* amorphous In-Zn oxide (In:Zn = 1:5), Zn atom (bonded to 4 O at 1.93 to 2.01 Å), defect-free, quenched sample 5: LAK on r2SCAN geometries (remark: such values missed their lab check; a learned potential made the glass) ⁶⁷Zn quadrupole coupling constant (C_Q) -14.5 MHz
* CaMgSi2O6 (amorphous), reaction Ca-O + H2 → Ca-H + H-O of one molecule with one Ca-O bond, at one 2.36 Å bond picked as typical, with the attacked Ca bonded to 6 O, and the leaving O to 1 Si, 1 Mg and 1 Ca at angles of 104° and 129° to the bond: r2SCAN+rVV10 (remark: barely checked against measurements; a learned potential made the glass; probably about 0.2 eV too low, to judge by coupled cluster on molecules; the search is unsure in glasses with a metal; the attacked bond doesn't fully break) transition-state energy relative to the gas-phase molecule and pristine glass 2.53 eV, E_act with respect to the molecule's most favorable state next to the bond 2.56 eV
* H-terminated 4H-SiC(0001) (one H per top Si) with 9.2 H per nm² replaced by Br, removal of one surface atom as SiBr(g), 0.98 nm² cell: RPBE//r2SCAN+rVV10 (remark: not checked against measurements; a rebuilt layer, which a real surface needn't reach; an upper bound; on the hexagonally stacked one of this polytype's two terraces) lowest removal energy found among the sites, with any ligands supplied by the surface 5.05 eV
* thermal ALD of NiSi on Ni/Si-terminated NiSi(010) (axes b < a < c) from Ni(iPr-amd)2, then Si2Cl6, then H2, doses: 10 Pa for 2 s then 100 Pa for 10 s then 100 Pa for 10 s, with 5 s purges, iPr-amd: N,N'-diisopropylacetamidinate: a mean-field microkinetic model on r2SCAN+rVV10//rev-vdW-DF2 (worse than guessing on published processes) (remark: this model missed its lab check; growth from the precursor alone may be false; the precursor already loosens a ligand as it lands; the model has no sink for the precursor's carbon, so any that stays limits growth; saturation is unsure, as dense layers rebuild the surface; no growth of NiSi, with solid Si3N4 favoured; that may be false, as this functional puts deposition too far uphill) net Ni GPC at 100 °C 0.00 atoms/nm², net Si GPC at 100 °C 0.00 atoms/nm², net Ni GPC at 200 °C 0.00 atoms/nm², net Si GPC at 200 °C 0.00 atoms/nm²
* β-phase Si3N4 (10-10) surface with areal densities of 4.5 NH2/nm² and 4.5 NH/nm², loss peak (mostly the symmetric N-H stretch of hydrogen-bonded NH2 bonded to Si) in the infrared difference spectrum (after less before, reacting groups only, field normal to the surface, 20 cm-1 line width) of the step N-H* + Hf(NMe2)4 → N-Hf(NMe2)3* + HNMe2, 1.3 nm² cell: r2SCAN+rVV10 (remark: not checked against measurements; the product may have lower forms) IR band strength lost per cell, taken as that of one line with the same peak amplitude 9.6 km/mol
* clean Si(001)-2x1 surface whose first and second atomic layers are Ge, reaction SiH3CH3(g) → SiH2CH3* + H* (dissociative adsorption) at the two atoms of one dimer (bare Ge and bare Ge), 2.36 nm² cell: transition-state theory on RPBE//r2SCAN+rVV10 (remark: r2SCAN+rVV10 missed its lab check on barriers; a lower path may exist) log10(rate/s⁻¹) per free site from the gas at 1 Torr, 400 °C -4.9, log10(rate/s⁻¹) per free site from the gas at 1 Torr, 600 °C -3.2, log10(rate/s⁻¹) per free site from the gas at 1 Torr, 800 °C -2.1, log10(rate/s⁻¹) per free site from the gas at 1 Torr, 1000 °C -1.3
* amorphous In-Ga-Zn-O (In:Ga:Zn = 2:1:3), 24 In atoms, defect-free, quenched sample 4: LAK on r2SCAN geometries (remark: such values missed their lab check, which had only other elements; a learned potential made the glass) avg. ¹¹⁵In QCC magnitude (C_Q, all sites) 204 MHz, site-averaged magnitude of the ¹¹⁵In NMR quadrupolar coupling C_Q (11 sites with 5 O in the first coordination shell) 214 MHz, site-averaged magnitude of the ¹¹⁵In NMR quadrupolar coupling C_Q (13 sites with 6 O in the first coordination shell) 196 MHz
* gaseous InMe2(NHMe), name: dimethyl(methylamido)indium: binary-encounter-Bethe (BEB) theory on G0W0 levels//ωB97X-D3(BJ) (remark: not checked against measurements) total EI cross section (10 eV) 0.391 Å², total EI cross section (12 eV) 1.23 Å², total EI cross section (15 eV) 2.99 Å², total EI cross section (20 eV) 6.79 Å², total EI cross section (30 eV) 12.1 Å², total EI cross section (50 eV) 16.4 Å²
* loss of one H atom from adsorbed CH2C(C)CH2 to the Al/Ru-terminated RuAl(110) surface, leaving CH2C(C)CH* and H*: optB88-vdW//rev-vdW-DF2 (remark: the same calculation in rev-vdW-DF2 missed its lab check) ETS − EIS, with the adsorbed reactant as initial state 0.74 eV
* zircon (ZrSiO4), O monovacancy (V_O), net spin 0 μB at charge +2 and 1 μB at charge +1: HISS (remark: one charge is never the lowest (negative U); one vibration describes it poorly; such values missed their lab check) Huang–Rhys factor for lattice relaxation after the charge-state change +1 → +2, evaluated in charge state +2 37, accepting-mode phonon energy ħΩ for charge state +2, along the +2/+1 configuration coordinate 76 meV, Huang–Rhys factor for lattice relaxation after the charge-state change +2 → +1, evaluated in charge state +1 35, accepting-mode phonon energy ħΩ for charge state +1, along the +2/+1 configuration coordinate 46 meV, luminescence band width at 0 K for capture of a hole by the defect with charge +1 0.60 eV
* bare C54-TiSi2(001), Cl atom (bonded to Mo) of intact adsorbed MoOCl4, coverage 0.64 per nm²: r2SCAN ΔSCF on r2SCAN+rVV10 geometries (remark: not checked against measurements; the thin slab distorts; the surface is metastable, as it has a lower form; partly dissociated, with a bond stretched by over 18%; at best metastable, as a reacted form is lower) Cl 2p3/2 BE shift, initial-state part (adsorbate-free surface WF added, reference: Cl bonded to Mo in gas-phase MoOCl4) -3.28 eV
* the gas-phase protolysis Ni(CH2CHCH2)Cp + CH3SH → Ni(CH2CHCH2)(CH3S) + CpH: transition-state theory with Eckart tunneling on PBE0-D3(BJ)//ωB97X-D3(BJ) (remark: the same calculation in ωB97M-V missed its lab check on rates; part of the path wasn't followed, so the barrier may be higher) log₁₀ of the rate coefficient in cm³ molecule⁻¹ s⁻¹ at 100 °C in the high-pressure limit -20.5, log₁₀ of the rate coefficient in cm³ molecule⁻¹ s⁻¹ at 200 °C in the high-pressure limit -19.2, log₁₀ of the rate coefficient in cm³ molecule⁻¹ s⁻¹ at 300 °C in the high-pressure limit -18.3, log₁₀ of the rate coefficient in cm³ molecule⁻¹ s⁻¹ at 400 °C in the high-pressure limit -17.7